{"formula": "SrTiO₃ in its perovskite form", "case": "(110) film at -1% biaxial strain, space group Imm2", "xc": "HSE06 on r2SCAN+rVV10 geometries", "remark": "not checked against measurements", "calculated band gap [eV]": 3.5}
{"formula": "the gas-phase reaction Hf(NHiPr)(NMe2)3 → Hf(NMe2)3 + NHiPr", "xc": "a collision-limit estimate on ωB97M-V//PBE0-D3(BJ)", "remark": "not checked against measurements", "log10 of an upper bound on the high-pressure rate constant in s⁻¹ (200 °C)": -26.9, "log10 of an upper bound on the high-pressure rate constant in s⁻¹ (300 °C)": -18.7, "log10 of an upper bound on the high-pressure rate constant in s⁻¹ (400 °C)": -12.9}
{"formula": "bare Mo(110)", "case": "bis(cyclopentadienyl)dihydridomolybdenum adsorbed on a full inhibitor layer of butanethiol (bound by BuSH → C4H9S* + ½ H2; 5.9 per nm²), less one molecule per cell,, 1.54 nm² cell", "xc": "transition-state theory on r2SCAN+rVV10", "remark": "not checked against measurements; with estimated vibrations", "log10 of the rate constant of molecular desorption in s⁻¹ (150 °C)": 12.5}
{"formula": "zinc-blende InP", "sg": "F-43m", "case": "vacancy of P next to interstitial H, in its lowest form at each charge", "xc": "HSE06", "transition level above valence band (+2/0) [eV]": 0.76, "pressure coefficient of the transition level's height above the valence band (+2/0) [meV/GPa]": -88, "pressure coefficient of the transition level's depth below the conduction band (+2/0) [meV/GPa]": 176}
{"formula": "the aqueous cleavage of the Nb-O bond of NbO(OH)2-ONbO(OH)2 (a cluster model of Nb2O5) by H3PO4", "case": "3 further explicit waters, etchant at 1 mol/L, a path on which the metal first binds the new group", "xc": "ωB97M-V/SMD//B3LYP-D4", "remark": "this method missed its lab check; rough, as its top isn't a saddle; the metal has fewer neighbors than in many solids, so may react far more easily than its film; the metal may hold too few waters; ωB97M-V's barriers on metals are below measured ones; forms with a further bridge, which can be much lower, were left out", "gas-phase electronic part of the Gibbs energy barrier at 25 °C [kJ/mol]": 28.3, "continuum solvation part of the Gibbs energy barrier at 25 °C [kJ/mol]": 17.0, "zero-point part of the Gibbs energy barrier at 25 °C [kJ/mol]": -4.0, "thermal enthalpy part of the Gibbs energy barrier at 25 °C [kJ/mol]": -0.5, "entropic (-TΔS) part of the Gibbs energy barrier at 25 °C [kJ/mol]": 1.1}
{"formula": "Lu-doped ZnO (P63mc, 6.25% of Zn sites substituted, 2.6×10²¹ cm⁻³)", "case": "periodic array of neutral dopants, at the undoped r2SCAN lattice, no spin-orbit coupling", "xc": "TASK on r2SCAN geometries", "remark": "not checked against measurements", "dopant scattering potential for electrons (rms matrix element times cell volume, between states 0.60 Å⁻¹ apart and 1.05 eV from the band edge) [eV Å³]": 28}
{"formula": "hydroxylated MgO(111), with 13.1 bridging OH per nm²", "xc": "r2SCAN+rVV10", "remark": "a thin slab's edges, which may be those of its other face", "valence band maximum relative to the vacuum level [eV]": -3.82}
{"formula": "CH₃O(ads) → CH₃(ads) + O(ads) on Ti₅Si₃(0001) with mixed Si/Ti termination", "xc": "optB88-vdW//rev-vdW-DF2", "remark": "not checked against measurements; the program warned about an electronic state; an adsorbed atom has sunk below the surface", "reaction energy (each species adsorbed separately) [eV]": -2.78}
{"formula": "4H-SiC", "case": "W on the Si site (WSi), on the 2a site with 4 C neighbours at a mean 1.88 Å", "xc": "r2SCAN with HSE06 band edges", "remark": "such peaks were too low in GaN", "emission peak if radiative (hole capture at charge 0) [eV]": 1.45}
{"formula": "clean Cu(111) surface", "case": "F atom (bonded to C; one of 3 alike) of intact adsorbed CF3COOH, coverage 1.14 per nm²", "xc": "PBEsol ΔSCF on r2SCAN+rVV10 geometries", "remark": "not checked against measurements; the hole is probably overscreened in this small cell; a charge-transfer final state, so the main line may lie higher", "core-level F 1s binding-energy shift (relative to F bonded to C in gaseous CF3COOH, after adding the adsorbate-free surface's work function) [eV]": -1.39}
{"formula": "nitrogen vacancy near the Al₂O₃/GaN(0001) interface", "case": "6.1 Å into the GaN from interface 2, the N face, (000-1), of GaN against Al2O3, at a site bonded to 4 Ga", "xc": "r2SCAN", "remark": "one site in one model; a metastable level in HSE06; not converged with the cell's size; the same calculation in HSE06 missed its lab check", "transition level above valence band of GaN (+3/+2) [eV]": 0.20}
{"formula": "non-crystalline In–Ga–Zn oxide with [In]:[Ga]:[Zn] = 1:3:2", "case": "Ga atom (bonded to 4 O at 1.82 to 1.91 Å), defect-free, quenched sample 3", "xc": "HSE06 on r2SCAN geometries", "remark": "such values missed their lab check; a learned potential made the glass; the sign means little, as η is near 1", "quadrupole coupling C_Q of ⁷¹Ga [MHz]": 19.9}
{"formula": "pristine TiN(100)", "case": "surface Ti atom (bonded to 5 N and H; 0.1 Å below the adsorbate-free surface's top heavy atom) beside intact adsorbed SiHMe3, coverage 0.86 per nm²", "xc": "r2SCAN ΔSCF on r2SCAN+rVV10 geometries", "remark": "its lab check passed, but had no case like this; its calibration, in a metal, may not carry over", "core-level Ti 2p3/2 binding energy (from the Fermi level, calibrated to one measured line) [eV]": 454.78}
{"formula": "bare (0001) surface of α-Al₂O₃", "case": "C atom (in CH3In; bonded to 3 H and In) of reacted InMe3 (split into CH3In (on O) and 2 × CH3 (on Al)), coverage 0.73 per nm²", "xc": "r2SCAN ΔSCF on r2SCAN+rVV10 geometries", "remark": "not checked against measurements; other products may be lower", "core-level C 1s binding-energy shift (relative to C bonded to 3 H and In in gaseous InMe3) [eV]": -0.15, "initial-state part of the C 1s shift (relative to C bonded to 3 H and In in gaseous InMe3) [eV]": 0.80, "final-state (screening) part of the C 1s shift (relative to C bonded to 3 H and In in gaseous InMe3) [eV]": -0.95}
{"formula": "m-HfO₂", "case": "H interstitial defect paired with La on the Hf site (Hᵢ–La_Hf), charge -1, spin 1/2, about C1 symmetry, nucleus: La with 7 O at 2.24 to 2.48 Å and 1 H at 2.83 Å, part of the defect, 3.51 Å from the atom with the most spin", "xc": "r2SCAN on HSE06 geometries", "remark": "this charge is never the stable one", "net spin on the atom (in its Voronoi cell) [electrons]": 0.004}
{"formula": "surface step CH₂C(O)CHCO* + O* → CHC(O)CHCO* + OH* on the (101̄1) face of ruthenium", "xc": "rev-vdW-DF2", "remark": "not checked against measurements", "reaction energy (each species adsorbed separately) [eV]": 0.73}
{"formula": "gas-phase reaction Sn(SiH3)Cl3 → SnCl3 + SiH3", "xc": "ωB97M(2)//PBE0-D3(BJ)", "bond dissociation enthalpy at 298 K [kJ/mol]": 274.9}
{"formula": "Ga-Zn-O in the amorphous phase (Ga:Zn at. ratio 1:5)", "case": "H atom (neighbours Zn at 1.60 Å (which has 3 O), Zn at 1.86 Å (4 O); nearest O at 2.54 and 2.59 Å) at an O vacancy holding one H (charge 0; as H on metal; the missing O was bonded to 4 Zn; nearest metals Zn at 1.9 Å, Zn at 1.9 Å, Zn at 1.9 Å, Zn at 2.7 Å and Zn at 2.9 Å)", "xc": "LAK on r2SCAN geometries", "remark": "a learned potential made the glass; it may ionize in a larger cell; this form is never the stable one in HSE06", "net s spin on the atom (in its PAW sphere) [electrons]": 0.021}
{"formula": "Al₀.₇₅Sc₀.₂₅N in the zinc blende structure with beryllium occupying 18.8% of the cation sites and compensating vacancies at 6.25% of the nitrogen sites", "case": "stress-free, one quasi-random Al27Sc12Be9N45 cell", "xc": "HSE06 on r2SCAN+rVV10 geometries", "remark": "not checked against measurements", "highest filled level relative to the wurtzite phase's (aligned at the anions) [eV]": -0.12, "lowest empty level relative to the wurtzite phase's (aligned at the anions) [eV]": -0.80}
{"formula": "non-crystalline In–Ga–Zn oxide with [In]:[Ga]:[Zn] = 1:3:6", "case": "O atom (neighbours Ga at 1.92 Å (which has 4 O), Zn at 1.96 Å (4 O), In at 2.09 Å (5 O); 1.95 Å from the defect) at an O vacancy (charge +1; the missing O was bonded to 1 In, 2 Ga and 1 Zn; nearest metals Ga at 1.7 Å, Zn at 1.9 Å, In at 2.5 Å, Ga at 2.7 Å and Ga at 3.0 Å)", "xc": "HSE06 on r2SCAN geometries", "remark": "a learned potential made the glass; it may ionize in a larger cell; this form is never the stable one in HSE06", "net s spin on the atom (in its PAW sphere) [electrons]": 0.013, "net p spin on the atom (in its PAW sphere) [electrons]": 0.031}
{"formula": "Ge vacancy in free-standing puckered monolayer GeSe", "xc": "r2SCAN+rVV10 with spin–orbit coupling", "remark": "one charge is never the lowest in HSE06 (negative U); an unsure charge correction; such values missed their lab check", "transition level above valence band (-1/-2) [eV]": 1.12, "transition level below conduction band (-1/-2) [eV]": 0.45, "transition level relative to the vacuum level (-1/-2) [eV]": -3.85}
{"formula": "Nb_Sc in Al₃Sc(111) (Al/Sc-terminated, site depth 4.9 Å)", "xc": "BEEF-vdW on rescaled rev-vdW-DF2 geometries", "remark": "the same calculation in rev-vdW-DF2 missed its lab check on pure metals", "substitution energy (Nb taken from solid Nb, Sc returned to solid Sc) [eV]": 0.47}
{"formula": "tetragonal (P42/nmc) Hf₀.₅Zr₀.₅O₂ with uncompensated O vacancies on 4.69% of the O sites", "case": "stress-free, one quasi-random Hf16Zr16O61 cell", "xc": "r2SCAN+rVV10", "remark": "not checked against measurements", "shortest edge of the pseudocubic cell [Å]": 5.055, "middle edge of the pseudocubic cell [Å]": 5.057, "longest edge of the pseudocubic cell [Å]": 5.172}
{"formula": "gas-phase reaction AlCl2(NMe2) → AlCl2 + NMe2", "xc": "a collision-limit estimate on PBE0-D3(BJ)", "remark": "not checked against measurements", "log10 of an upper bound on the high-pressure rate constant in s⁻¹ (200 °C)": -20.8, "log10 of an upper bound on the high-pressure rate constant in s⁻¹ (300 °C)": -13.8, "log10 of an upper bound on the high-pressure rate constant in s⁻¹ (400 °C)": -8.9}
{"formula": "H interstitial at SiO₂/4H-SiC interfaces on the two polar faces", "case": "4.6 Å into the 4H-SiC from interface 1, the Si face, (0001), of 4H-SiC against SiO2, bonded to 1 C + 1 Si at charge +1, bonded to 3 Si at charge -1", "xc": "TASK", "remark": "one site in one model; a metastable level in HSE06; the same calculation in HSE06 missed its lab check", "transition level above valence band of 4H-SiC (+1/0) [eV]": 2.05}
{"formula": "threefold-coordinated Si atom (O_3≡Si•) near the interface of SiO₂ on Si(001) (model 4)", "case": "3.8 Å into the amorphous SiO2 from interface 1, total charge 0, reaction: Si• + H2 → Si-H + H", "xc": "LC-ωPBE + transition-state theory with a kT/h prefactor", "remark": "one path at one site in one model; the same calculation in HSE06 missed its lab check", "log10 of the zero-point-corrected forward rate per second (at 125 °C)": 8.9, "log10 of the zero-point-corrected forward rate per second (at 400 °C)": 10.8, "log10 of the zero-point-corrected reverse rate per second (at 125 °C)": 10.4, "log10 of the zero-point-corrected reverse rate per second (at 400 °C)": 11.6}
{"formula": "wurtzite Al₀.₆₇Sc₀.₃₃N(0001) capacitor with Ru(0001) electrodes under short-circuit boundary conditions", "case": "6 cation planes thick, ordered alloy with zigzag chains of the rarer cation, hcp Ru strained to fit the film, abrupt single-domain model", "xc": "LDA on r2SCAN+rVV10 geometries", "remark": "the same calculation in HSE06 missed its lab check; the film is so thin that its interfaces distort its middle", "electron barrier (interface that the polarization points away from) [eV]": 0.96, "electron barrier (interface that the polarization points toward) [eV]": 1.43, "hole barrier (interface that the polarization points away from) [eV]": 1.74, "hole barrier (interface that the polarization points toward) [eV]": 1.27}
{"formula": "Si(001)-(2×1):H surface with SB steps of the rebonded type, bare only at the reaction site", "case": "reaction Si2H6(g) → SiH3* + SiH3* (dissociative adsorption) at two neighbouring rebonded atoms at a step's foot (bare Si and bare Si), 4.73 nm² cell", "xc": "transition-state theory on RPBE//r2SCAN+rVV10", "remark": "r2SCAN+rVV10 missed its lab check on barriers", "log10 of the rate of crossing the barrier in s⁻¹ (from the gas at 1 Torr, per free site, 400 °C)": -2.0, "log10 of the rate of crossing the barrier in s⁻¹ (from the gas at 1 Torr, per free site, 600 °C)": -0.9, "log10 of the rate of crossing the barrier in s⁻¹ (from the gas at 1 Torr, per free site, 800 °C)": -0.3, "log10 of the rate of crossing the barrier in s⁻¹ (from the gas at 1 Torr, per free site, 1000 °C)": 0.2}
{"formula": "bond scission in Ta(CH₃OH)(CH₃O)(NH)* to give Ta(CH₃O)(NH)* and CH₃OH* on the N-terminated ε-TaN(101̄1) slab", "xc": "harmonic transition-state theory on r2SCAN+rVV10//rev-vdW-DF2", "remark": "the same calculation in rev-vdW-DF2 missed its lab check on barriers", "log10 of the forward rate constant in s⁻¹ (200 °C)": 6.8, "log10 of the forward rate constant in s⁻¹ (300 °C)": 8.0, "log10 of the forward rate constant in s⁻¹ (400 °C)": 8.9, "log10 of the backward rate constant in s⁻¹ (300 °C, per site at unit coverages)": 3.4}
{"formula": "Sn + Tl system (two neutral atoms in free space)", "case": "lowest electronic state found, relative to the separate atoms", "xc": "scalar-relativistic MP2", "remark": "not checked against measurements; lacks spin-orbit coupling, which matters here", "interaction energy (1.2 Å apart) [eV]": 145.2, "interaction energy (1.3 Å apart) [eV]": 93.38, "interaction energy (1.4 Å apart) [eV]": 60.18, "interaction energy (1.5 Å apart) [eV]": 38.81, "interaction energy (1.6 Å apart) [eV]": 24.92, "interaction energy (1.8 Å apart) [eV]": 9.835}
{"formula": "Si dangling bond back-bonded to three O atoms near the interface of SiO₂ on Si₀.₅Ge₀.₅(001) strained to Si", "case": "3.6 Å into the amorphous SiO2 from interface 2, total charge 0, reaction: Si• + HF → Si-F + H", "xc": "r2SCAN+rVV10 + transition-state theory with a kT/h prefactor", "remark": "one path at one site in one model; the released atom ends up bonded, not free; more than one step, with one saddle converged; not checked against measurements", "log10 of the zero-point-corrected forward rate per second (at 125 °C)": 2.4, "log10 of the zero-point-corrected forward rate per second (at 400 °C)": 6.9}
{"formula": "a free-standing (001) film of 3 cation layers cut from tetragonal (P42/nmc) ZrO2", "case": "indexed on a 3.6 × 3.6 × 5.2 Å cell, bare", "xc": "PBEsol on r2SCAN+rVV10 geometries", "remark": "not checked against measurements", "surface energy (mean of both faces) [J/m²]": 1.3, "energy relative to the bulk monoclinic (P21/c) phase [meV per cation]": 783.0, "energy of the crystal that it was cut from relative to the bulk monoclinic (P21/c) phase [meV per cation]": 78.7, "magnitude of the difference between its faces' vacuum levels [eV]": 0.01}